Computed values

monoclinic Pt3PdGe2Si2 (Pm) (uniaxial strain ε = -0.8% along [100]) was studied in r2SCAN, where its a-axis lattice constant equals 5.650 Å, its lattice constant b equals 3.642 Å, its lattice parameter c equals 6.100 Å, its volumetric mass density equals 11.82 g/cc, its mean nearest-neighbor separation equals 2.433 Å and its minimum first-shell coordination distance d_min of Pd equals 2.479 Å.